Simulation summary

r2SCAN+rVV10 run on P-3m1 PtSe2(0001) on Pmn21 Cu3PSe4(010) finished: smallest cross-interface atomic separation = 2.44 Å, interfacial dipole = 0.166 eV
r2SCAN+rVV10 run on Mg2NiO3 (No. 71) finished: B0 = 186 GPa
r²SCAN run on Au/AlP(110) interface finished: interface energy per unit area = 0.665 J/m2
r2SCAN+rVV10 run on monoclinic HfZrO4(001) [ferroelectric hafnia (100)] on tetragonal Ba4As2O(001) finished: ideal work of separation (W_sep) = 1.08 J/m2, smallest cross-interface atomic separation = 2.65 Å, interfacial dipole = 1.89 eV
r2SCAN+rVV10 run on C2/m TaTe2(20-1) on Im-3m W(100) finished: ideal work of separation (W_sep) = 2.28 J/m2, smallest cross-interface atomic separation = 2.74 Å, CPD = 0.550 eV
r2SCAN+rVV10 run on hexagonal WC(10-10) on orthorhombic LiC(011), coincidence cell 2 finished: smallest cross-interface atomic separation = 2.30 Å, interfacial dipole = 1.09 eV
r²SCAN run on Tc3Au/amorphous HfSiO4 (remark: a learned potential made the glass) finished: vacuum WF of the gate electrode with the dielectric removed = 4.55 eV, work of adhesion Wad for rigid separation = 0.858 J/m2
r2SCAN+rVV10 with HSE06 band edges run on cubic Lu2O3(110) with a cubic ZrO2(110) overlayer finished: valence-band edge of ZrO2 above that of Lu2O3 = 0.284 eV, conduction-band edge of ZrO2 above that of Lu2O3 = -0.437 eV
r2SCAN+rVV10 run on tetragonal W5Si3(101) on α-BiTaO4(010) finished: smallest cross-interface atomic separation = 1.82 Å, interfacial dipole = 1.24 eV
r2SCAN+rVV10 run on tetragonal Cr5B3(112) on rhombohedral Bi2Te2S(0001) (remark: this method failed a lab check: work of separation) finished: ideal work of separation (W_sep) = 2.35 J/m2
r2SCAN+rVV10 with HSE06 band edges run on hexagonal Hf2S(10-12)/rhombohedral AgInO2(01-12) interface (remark: this method failed a lab check: a barrier's change between two metals on one substrate) finished: ΦBn = -0.200 eV, ΦBp = 1.82 eV
r2SCAN+rVV10 run on Al3Sc(111) on top of BeAl2O4(100) (remark: this method failed a lab check: a work of adhesion's change between two substrates) finished: separation work = 1.66 J/m2, work of adhesion (lesser of the work of separation and twice the metal surface energy) = 1.66 J/m2, contact angle (CA) = 84.1 deg
r2SCAN+rVV10 run on monoclinic ScAl3N4(010) [wurtzite (11-20)] on monoclinic AlGa3N4(010) [wurtzite (11-20)] finished: ideal work of separation (W_sep) = 4.49 J/m2, smallest cross-interface atomic separation = 1.86 Å, interfacial dipole = -1.20 eV
r2SCAN+rVV10 run on P4/mmm TiAl(101) on Fm-3m ZrO2(111) (remark: this method failed a lab check: work of separation) finished: ideal work of separation (W_sep) = 1.77 J/m2
r2SCAN+rVV10 with HSE06 band edges run on hexagonal K3P(10-10) with a cubic GaAs(110) overlayer finished: valence-band edge of GaAs above that of K3P = -0.799 eV, conduction-band edge of GaAs above that of K3P = -0.366 eV
HSE06 + spin-orbit coupling run on In0.25Ga0.75N/In0.0625Al0.3125Ga0.625N on GaN(10−10) (remark: this method failed a lab check: barrier for holes) finished: valence-band edge of In0.25Ga0.75N above that of In0.0625Al0.3125Ga0.625N = 0.254 eV
r²SCAN run on amorphous SiO2–HfO2 dielectric stack incorporating a layer of Ac–Nb–O with cation fractions of 50% Ac and 50% Nb (remark: a learned potential made the glass) finished: threshold voltage shift = -0.389 V, thickness increase = 3.37 Å, formation energy E_f per cation (crystalline oxide reference) = -0.521 eV
r2SCAN+rVV10 with HSE06 band edges run on marcasite-type OsSb2(010) with a mullite-type Bi2Al4O9(010) overlayer, coincidence cell 3 finished: valence-band edge of Bi2Al4O9 above that of OsSb2 = -2.17 eV, conduction-band edge of Bi2Al4O9 above that of OsSb2 = 0.803 eV
r2SCAN+rVV10 with HSE06 band edges run on α-B6O(01-12) with a tetragonal SnO(001) overlayer finished: valence-band edge of SnO above that of B6O = 1.10 eV, conduction-band edge of SnO above that of B6O = -1.46 eV
r2SCAN+rVV10 with HSE06 band edges run on cubic CsBr(110) with a cuprite Cu2O(110) overlayer finished: valence-band edge of Cu2O above that of CsBr = 2.34 eV, conduction-band edge of Cu2O above that of CsBr = -1.27 eV
r2SCAN+rVV10 run on CaFe2O4-type SrIn2O4(001) on tetragonal SnO2(100) finished: ideal work of separation (W_sep) = 1.72 J/m2, smallest cross-interface atomic separation = 2.03 Å, interfacial dipole = -1.14 eV
r2SCAN+rVV10 run on Pnma PbBi2S4(100) on Fm-3m SrF2(111) finished: ideal work of separation (W_sep) = 0.374 J/m2, smallest cross-interface atomic separation = 2.57 Å, interfacial dipole = 0.442 eV
r2SCAN+rVV10 with HSE06 band edges run on chalcopyrite AgInTe2(001) with a tetragonal Sr4As2O(101) overlayer finished: valence-band edge of Sr4As2O above that of AgInTe2 = -0.422 eV, conduction-band edge of Sr4As2O above that of AgInTe2 = 0.530 eV
r2SCAN+rVV10 run on P-4m2 InGaAs2(100) [zincblende (110)] on P63/mmc CaIn2P2(10-10) finished: ideal work of separation (W_sep) = 0.376 J/m2, smallest cross-interface atomic separation = 2.70 Å, interfacial dipole = 0.346 eV
r2SCAN+rVV10 with HSE06 band edges run on bcc W(110)/perovskite CaSnO3(001) interface, coincidence cell 2 (remark: this method failed a lab check: a barrier's change between two metals on one substrate) finished: ΦBn = 0.0548 eV, ΦBp = 4.15 eV
r2SCAN+rVV10 with HSE06 band edges run on Fm-3m PbF2(111) on I41/a BaMoO4(101) finished: valence-band edge of PbF2 above that of BaMoO4 = 0.265 eV, conduction-band edge of PbF2 above that of BaMoO4 = 0.169 eV
r²SCAN run on Hf3ZrO8 (P2), (11-1) surface finished: surface energy γ = 1.47 J/m2
r2SCAN+rVV10 run on pyrite-type PtAs2(100) on chalcopyrite MgGeAs2(001) finished: ideal work of separation (W_sep) = 1.44 J/m2, smallest cross-interface atomic separation = 2.52 Å, interfacial dipole = 0.520 eV
r2SCAN+rVV10 run on cubic LaZn(111) on TiSi2(001) (Fddd) finished: ideal work of separation (W_sep) = 2.36 J/m2, smallest cross-interface atomic separation = 2.40 Å, CPD = -0.290 eV
r2SCAN+rVV10 run on tetragonal Si3Ge(110) [diamond structure (100)] on orthorhombic MoO3(100) finished: ideal work of separation (W_sep) = 2.14 J/m2, smallest cross-interface atomic separation = 1.68 Å, interfacial dipole = -2.08 eV
r2SCAN+rVV10 run on cubic Ca(100) on cubic LiBr(100) finished: smallest cross-interface atomic separation = 3.00 Å, interfacial dipole = 0.462 eV
r2SCAN+rVV10 with HSE06 band edges run on P63/mmc WSe2(0001) on P-4m2 Ga2AsP(112) [zincblende (110)] finished: valence-band edge of WSe2 above that of Ga2AsP = 0.435 eV, conduction-band edge of WSe2 above that of Ga2AsP = 0.0910 eV